- Zr3N2 [R-3c], neutral N vacancy (V_N), 30-atom cell: r2SCAN average nearest-neighbor outward relaxation at the defect site 0.055 Å, largest atomic shift in the host crystal 0.060 Å
- Ru3V2 [I4/mmm], neutral Ru vacancy (Vac_Ru) (4-fold site), 25-atom cell: r2SCAN average nearest-neighbor outward relaxation at the defect site -0.084 Å, largest atomic shift in the host crystal 0.092 Å
- Ni14VGe [P4/mmm], neutral Ge antisite on the Ni site (Ge_Ni) (site 4 of 5), 32-atom cell: r2SCAN (remark: doubtful) average nearest-neighbor outward relaxation at the defect site 0.025 Å, largest atomic shift in the host crystal 0.153 Å
- Ni8Pt3Fe [P2/m], neutral Ni vacancy (V_Ni) (site 1 of 5), 24-atom cell: r2SCAN average nearest-neighbor outward relaxation at the defect site -0.015 Å, largest atomic shift in the host crystal 0.060 Å
- MoW3Se6Te2 [Imm2], neutral Se vacancy (V_Se) (next to 3 W), 24-atom cell: r2SCAN+rVV10 average nearest-neighbor outward relaxation at the defect site -0.108 Å, largest atomic shift in the host crystal 0.144 Å
- MgZrPtPd [F-43m], neutral Pd-on-Pt antisite, 32-atom cell: r2SCAN average nearest-neighbor outward relaxation at the defect site 0.009 Å, largest atomic shift in the host crystal 0.020 Å
- Ge7Si2C3 [Cm], neutral C vacancy (site 3 of 3), 36-atom cell: r2SCAN average nearest-neighbor outward relaxation at the defect site -0.198 Å, largest atomic shift in the host crystal 1.308 Å
- Pt3TeS2Se3 [Cm], neutral S antisite on the Se site (S_Se) (site 3 of 3), 27-atom cell: r2SCAN+D3(BJ) average nearest-neighbor outward relaxation at the defect site -0.024 Å, largest atomic shift in the host crystal 0.034 Å
- Fe3NbLi4O12 [P2], neutral Li vacancy (V_Li) (site 4 of 4), 40-atom cell: PBEsol (remark: not the ground state) average nearest-neighbor outward relaxation at the defect site 0.022 Å, largest atomic shift in the host crystal 0.172 Å
- ZrAgCu [P-6m2], neutral Zr-on-Ag antisite, 36-atom cell: r2SCAN average nearest-neighbor outward relaxation at the defect site 0.065 Å, largest atomic shift in the host crystal 0.109 Å
- Al3Cu8Ru [P3m1], neutral Al vacancy (V_Al) (next to 13 Cu and 1 Ru), 48-atom cell: r2SCAN average nearest-neighbor outward relaxation at the defect site -0.057 Å, largest atomic shift in the host crystal 0.272 Å
- V3Ta4 [P6/mmm], neutral Ta vacancy (Vac_Ta) (14-fold site), 28-atom cell: r2SCAN average nearest-neighbor outward relaxation at the defect site -0.016 Å, largest atomic shift in the host crystal 0.389 Å
- Ti4Zn [I4/mmm], neutral Ti vacancy (next to 12 Ti), 25-atom cell: r2SCAN average nearest-neighbor outward relaxation at the defect site 0.027 Å, largest atomic shift in the host crystal 0.086 Å
- AuRb4ICl2 [P2/m], neutral I vacancy (V_I), 32-atom cell: r2SCAN average nearest-neighbor outward relaxation at the defect site -0.071 Å, largest atomic shift in the host crystal 0.079 Å
- AlPtNb6 [Pm-3], neutral Nb vacancy (V_Nb), 32-atom cell: r2SCAN average nearest-neighbor outward relaxation at the defect site -0.020 Å, largest atomic shift in the host crystal 0.177 Å
- CrSb3S8 [R-3m], neutral Cr-on-Sb antisite, 24-atom cell: rVV10 average nearest-neighbor outward relaxation at the defect site -0.192 Å, largest atomic shift in the host crystal 0.230 Å
- ZnCu2Au [P4/mmm], neutral Cu antisite on the Zn site (Cu_Zn), 32-atom cell: r2SCAN average nearest-neighbor outward relaxation at the defect site -0.015 Å, largest atomic shift in the host crystal 0.018 Å
- AgBi2O3F [P21/m], neutral O vacancy (next to 3 Bi), 28-atom cell: r2SCAN average nearest-neighbor outward relaxation at the defect site -0.084 Å, largest atomic shift in the host crystal 0.361 Å
- SnSi4 [Cm], neutral Sn antisite on the Si site (Sn_Si) (site 4 of 5), 30-atom cell: r2SCAN average nearest-neighbor outward relaxation at the defect site 0.171 Å, largest atomic shift in the host crystal 0.175 Å
- V5Ga2C3 [R-3m], neutral V vacancy (site 3 of 3), 40-atom cell: r2SCAN average nearest-neighbor outward relaxation at the defect site -0.008 Å, largest atomic shift in the host crystal 0.069 Å
- BiSr4Te3 [Pm-3m], neutral Te antisite on the Sr site (Te_Sr) (next to 2 Bi and 4 Te), 32-atom cell: r2SCAN average nearest-neighbor outward relaxation at the defect site -0.217 Å, largest atomic shift in the host crystal 0.250 Å
- RuMo8 [I4/mmm], neutral Ru antisite on the Mo site (Ru_Mo) (next to 8 Mo), 27-atom cell: r2SCAN average nearest-neighbor outward relaxation at the defect site 0.015 Å, largest atomic shift in the host crystal 0.031 Å
- Zr2Hf2S5Te3 [P1], neutral Te vacancy (V_Te) (site 3 of 3), 24-atom cell: r2SCAN+D3(BJ) average nearest-neighbor outward relaxation at the defect site 0.002 Å, largest atomic shift in the host crystal 0.046 Å
- AgPt6Hf [P4/mmm], neutral Ag antisite on the Hf site (Ag_Hf), 32-atom cell: r2SCAN average nearest-neighbor outward relaxation at the defect site 0.012 Å, largest atomic shift in the host crystal 0.016 Å
- Al3ZnMg3Ge2 [P31m], neutral Al vacancy (V_Al), 27-atom cell: r2SCAN average nearest-neighbor outward relaxation at the defect site -0.051 Å, largest atomic shift in the host crystal 0.267 Å
- Nb3ZrC4 [R-3m], neutral Zr antisite on the Nb site (Zr_Nb) (site 1 of 2), 32-atom cell: r2SCAN average nearest-neighbor outward relaxation at the defect site 0.041 Å, largest atomic shift in the host crystal 0.043 Å
- Pd9MnCa2 [P4/mmm], neutral Pd antisite on the Ca site (Pd_Ca), 24-atom cell: r2SCAN average nearest-neighbor outward relaxation at the defect site -0.059 Å, largest atomic shift in the host crystal 0.096 Å
- BaSrPt8B2 [P6/mmm], neutral Pt-on-B antisite, 36-atom cell: r2SCAN average nearest-neighbor outward relaxation at the defect site 0.339 Å, largest atomic shift in the host crystal 0.441 Å
- Sc2FeSiSn [C2/m], neutral Fe-on-Si antisite, 30-atom cell: PBEsol average nearest-neighbor outward relaxation at the defect site -0.051 Å, largest atomic shift in the host crystal 0.136 Å
- Be2SrP2 [I4/mmm], neutral P vacancy (V_P), 25-atom cell: r2SCAN average nearest-neighbor outward relaxation at the defect site 0.008 Å, largest atomic shift in the host crystal 0.073 Å
- CoMn4Ti5 [P4/mmm], neutral Ti vacancy (V_Ti) (site 2 of 3), 40-atom cell: r2SCAN (remark: doubtful) average nearest-neighbor outward relaxation at the defect site -0.038 Å, largest atomic shift in the host crystal 0.186 Å
- Cd4CsP3 [P4/mmm], neutral P vacancy (V_P) (4-fold site), 32-atom cell: r2SCAN average nearest-neighbor outward relaxation at the defect site -0.152 Å, largest atomic shift in the host crystal 0.152 Å